1. OSiMe3- and OH-terminated amorphous SiO2 (2.1 and 2.1 per nm², respectively), O atom (in C2HF3O2; bonded to H and C; donating an H bond to O) of reacted CF3COOH (turned into C3H4F3O2 (with CH3 from the slab, on Si)), surface concentration Γ = 0.69 nm⁻²: HSE06 ΔSCF on r²SCAN+rVV10 geometries (remark: its lab check passed, but had no case like this; one small patch, and a learned potential made the glass; the surface is metastable, as it has a lower form; other products may be lower) core-level O 1s binding energy (from the vacuum level of the adsorbate-free surface, calibrated to one measured line) 537.95 eV, core-level O 1s binding-energy shift (relative to the substrate's own line) 0.41 eV
2. (0001)-oriented wurtzite-phase ZnO, surface-hydroxylated to 5.6 bridging OH groups/nm², O atom (in CHO; bonded to C, and to Zn of the surface) of reacted HCOOH (split into OH (on Zn) and CHO (on O and Zn)), surface concentration Γ = 0.92 nm⁻²: HSE06 ΔSCF on r²SCAN+rVV10 geometries (remark: the slab has an unscreened polarization field; the slab's own field lowers the top's lines by roughly 0.2 eV against the substrate's; other products may be lower) core-level O 1s binding energy (from the vacuum level of the adsorbate-free surface, calibrated to one measured line) 535.48 eV, core-level O 1s binding-energy shift (relative to the substrate's own line) 2.37 eV
3. hydroxylated (001) face of anatase-phase TiO2 bearing 4.7 terminal OH groups per square nanometer, surface O atom (bonded to H and Ti, and to Ti of the adsorbate; 0.3 Å above the adsorbate-free surface's top heavy atom) beside the adsorbed product of the step O-H* + TiBr4 → O-TiBr3* + HBr, surface concentration Γ = 0.78 nm⁻²: HSE06 ΔSCF on r²SCAN+rVV10 geometries (remark: its lab check passed, but had no case like this; the real surface's full reconstruction is left out; the product may have lower forms) core-level O 1s binding energy (from the vacuum level of the adsorbate-free surface, calibrated to one measured line) 537.41 eV, core-level O 1s binding-energy shift (relative to the substrate's own line) 1.65 eV
4. F-terminated monoclinic HfO2(001) (7.6 bridging F/nm²), surface O atom (bonded to 2 Hf, and to Mo of the adsorbate; 0.3 Å below the adsorbate-free surface's top heavy atom) beside intact adsorbed MoF6, surface concentration Γ = 0.95 nm⁻²: HSE06 ΔSCF on r²SCAN+rVV10 geometries (remark: its lab check passed, but had no case like this; one of several forms of this termination; the surface is metastable, as it has a lower form; partly dissociated, with a bond stretched by over 18%; at best metastable, as a reacted form is lower) core-level O 1s binding energy (from the vacuum level of the adsorbate-free surface, calibrated to one measured line) 538.08 eV, core-level O 1s binding-energy shift (relative to the substrate's own line) 1.60 eV
5. clean monoclinic ZrO2(-111) surface, surface O atom (bonded to Zr, and to Si of the adsorbate; 0.7 Å above the adsorbate-free surface's top heavy atom) beside the adsorbed product of the step SiCl3* → SiCl2* + Cl* (earlier: Si2Cl6 dissociates at its bond to SiCl3; SiCl3 = trichlorosilyl), surface concentration Γ = 0.75 nm⁻²: r²SCAN ΔSCF on r²SCAN+rVV10 geometries (remark: its lab check passed, but had no case like this; the product may have lower forms) core-level O 1s binding energy (from the vacuum level of the adsorbate-free surface, calibrated to one measured line) 535.35 eV, core-level O 1s binding-energy shift (relative to the substrate's own line) 0.20 eV, initial-state part of the O 1s shift (relative to the substrate's own line) -0.62 eV, final-state (screening) part of the O 1s shift (relative to the substrate's own line) 0.82 eV
6. bare (0001) surface of α-Al2O3, O atom (bonded to C, and to Al of the surface; O-C 1.24 Å, O-surface Al 1.95 Å) of intact adsorbed dicobalt hexacarbonyl tert-butylacetylene, surface concentration Γ = 0.73 nm⁻²: HSE06 ΔSCF on r²SCAN+rVV10 geometries (remark: its lab check passed, but had no case like this; a bond of the surface opens; less sure, as electrons probably drifted into a level that the hole pulls down) core-level O 1s binding energy (from the vacuum level of the adsorbate-free surface, calibrated to one measured line) 537.73 eV, core-level O 1s binding-energy shift (relative to the substrate's own line) 2.49 eV
7. clean (111) facet of bixbyite-structured In2O3, surface O atom (bonded to 3 In, and to Mo of the adsorbate; 0.3 Å below the adsorbate-free surface's top heavy atom) beside intact adsorbed MoO2Cl2, surface concentration Γ = 0.56 nm⁻²: HSE06 ΔSCF on r²SCAN+rVV10 geometries (remark: its lab check passed, but had no case like this; at best metastable, as a reacted form is lower) core-level O 1s binding energy (from the vacuum level of the adsorbate-free surface, calibrated to one measured line) 536.01 eV, core-level O 1s binding-energy shift (relative to the substrate's own line) 1.11 eV
8. Mo(110) (clean surface), O atom (bonded to C and Ru, and to 2 Mo of the surface) of intact adsorbed Ru(acac)3, surface concentration Γ = 0.65 nm⁻²: r²SCAN ΔSCF on r²SCAN+rVV10 geometries (remark: its lab check passed, but had no case like this; partly dissociated, with a bond stretched by over 18%; at best metastable, as a reacted form is lower) core-level O 1s binding energy (from the Fermi level, calibrated to one measured line) 531.71 eV
9. (000-1)-oriented 4H-SiC with all top-layer C atoms capped 1:1 by H, O atom (in HO2; bonded to H and O) of reacted O2 (turned into HO2 (with H from the slab, on C)), surface concentration Γ = 1.02 nm⁻²: PBEsol ΔSCF on r²SCAN+rVV10 geometries (remark: other products may be lower; less sure, as electrons probably drifted into a level that the hole pulls down) core-level O 1s binding energy (from the vacuum level of the adsorbate-free surface, calibrated to one measured line) 536.03 eV
10. TiN(111), with a full layer of O in the places of the next N, and H on one O in three, surface O atom (bonded to 3 Ti, and to Al of the adsorbate; level with the adsorbate-free surface's top heavy atom; one of 2 alike) beside the adsorbed product of the step O-H* + AlMe3 → O-AlMe2* + CH4, coverage 1.08 per nm²: r²SCAN ΔSCF on r²SCAN+rVV10 geometries (remark: its lab check passed, but had no case like this; an idealized termination; the product may have lower forms) core-level O 1s binding energy (from the Fermi level, calibrated to one measured line) 530.87 eV
11. monoclinic-phase HfO2(001) capacitor with TaN(001) electrodes, O atom (bonded to 2 Hf at 2.00 to 2.20 Å and 1 Ta at 2.02 Å; 3.7 Å from the defect's centre; 1.8 Å into the monoclinic HfO2(001) from the electrode's outer plane) at Al on Hf's site (3.2 Å into the monoclinic HfO2(001) from the electrode's outer plane) in a stack: r²SCAN ΔSCF (remark: atoms' shifts narrowly missed their lab check; one small model of the interface; the stack has a lower, rebuilt form; includes a wider rearrangement of the stack; atoms move off their sites; the oxide's binding energies are probably too high) core-level O 1s binding energy (from the Fermi level, calibrated to one measured line) 531.00 eV
12. bare Cu2O(111) surface, O atom (bonded to C, and to Cu of the surface) of intact adsorbed HCOOH, surface concentration Γ = 0.81 nm⁻²: r²SCAN ΔSCF on r²SCAN+rVV10 geometries (remark: its lab check passed, but had no case like this; another termination may be more stable; the surface is metastable, as it has a lower form; partly dissociated, with a bond stretched by over 18%; includes a rearrangement of the slab) core-level O 1s binding energy (from the vacuum level of the adsorbate-free surface, calibrated to one measured line) 537.80 eV, core-level O 1s binding-energy shift (relative to the substrate's own line) 2.07 eV, initial-state part of the O 1s shift (relative to the substrate's own line) 0.25 eV, final-state (screening) part of the O 1s shift (relative to the substrate's own line) 1.82 eV
13. a-InGaZnO4 functionalized with OH at 6.9 groups/nm², surface O atom (bonded to H and Ga, and to Hf of the adsorbate; donating an H bond to O; 1.4 Å below the adsorbate-free surface's top heavy atom) beside the adsorbed product of the step O-Hf(NMe2)3* + H2O → O-Hf(NMe2)2(OH)* + HNMe2 (earlier: Hf(NMe2)4 binds at O-H and loses NMe2 as HNMe2), surface concentration Γ = 0.86 nm⁻²: PBEsol ΔSCF on r²SCAN+rVV10 geometries (remark: its lab check passed, but had no case like this; one small patch, and a learned potential made the glass; the surface is metastable, as it has a lower form; the product may have lower forms) core-level O 1s binding energy (from the vacuum level of the adsorbate-free surface, calibrated to one measured line) 535.97 eV, core-level O 1s binding-energy shift (relative to the substrate's own line) 1.33 eV
14. Al(111) (clean surface), O atom (in C6O5W; bonded to C; one of 5 alike) of reacted W(CO)6 (split into C6O5W (on Al) and O (on Al)), surface concentration Γ = 0.91 nm⁻²: r²SCAN ΔSCF on r²SCAN+rVV10 geometries (remark: its lab check passed, but had no case like this; other products may be lower) core-level O 1s binding energy (from the Fermi level, calibrated to one measured line) 532.74 eV
15. O(2×1)/W(110) with threefold-hollow adsorption at θ_O = 0.5, O atom (in ClMoO2; bonded to Mo, and to 3 W of the surface) of reacted MoO2Cl2 (split into ClMoO2 (on W) and Cl (on W)), surface concentration Γ = 0.88 nm⁻²: r²SCAN ΔSCF on r²SCAN+rVV10 geometries (remark: its lab check passed, but had no case like this; other products may be lower) core-level O 1s binding energy (from the Fermi level, calibrated to one measured line) 530.72 eV
16. dimerized (100) face of Si0.5Ge0.5, each dimer carrying OH on its silicon atom and H on its germanium atom, with the OH groups zigzagging from side to side along the row, surface O atom (bonded to H and Si, and to B of the adsorbate; level with the adsorbate-free surface's top heavy atom) beside intact adsorbed BCl3, surface concentration Γ = 0.82 nm⁻²: r²SCAN ΔSCF on r²SCAN+rVV10 geometries (remark: its lab check passed, but had no case like this; one random arrangement of the alloy) core-level O 1s binding energy (from the vacuum level of the adsorbate-free surface, calibrated to one measured line) 538.72 eV